Simulation summary

gaseous GeMe3Br, name: bromotrimethylgermane by binary-encounter-Bethe (BEB) theory on G0W0 levels//ωB97X-D3(BJ) (remark: not checked against measurements) => total electron ionization cross section at 100 eV 16.7 Å², total electron ionization cross section at 200 eV 12.7 Å², total electron ionization cross section at 500 eV 7.17 Å², total electron ionization cross section at 1000 eV 4.28 Å²
gaseous Zn(GeH3)Cl, name: chloro(germyl)zinc by binary-encounter-Bethe (BEB) theory on G0W0 levels//ωB97X-D3(BJ) (remark: not checked against measurements) => total electron ionization cross section at 100 eV 10.7 Å², total electron ionization cross section at 200 eV 8.50 Å², total electron ionization cross section at 500 eV 5.18 Å², total electron ionization cross section at 1000 eV 3.24 Å²
gaseous TaF5(SMe2), name: (dimethyl sulfide)pentafluorotantalum by binary-encounter-Bethe (BEB) theory on G0W0 levels//ωB97X-D3(BJ) (remark: not checked against measurements) => total electron ionization cross section at 100 eV 18.6 Å², total electron ionization cross section at 200 eV 16.1 Å², total electron ionization cross section at 500 eV 10.2 Å², total electron ionization cross section at 1000 eV 6.36 Å²
gaseous InFBr2, name: dibromofluoroindium by binary-encounter-Bethe (BEB) theory on G0W0 levels//ωB97X-D3(BJ) (remark: not checked against measurements) => total electron ionization cross section at 100 eV 12.4 Å², total electron ionization cross section at 200 eV 10.1 Å², total electron ionization cross section at 500 eV 6.12 Å², total electron ionization cross section at 1000 eV 3.77 Å²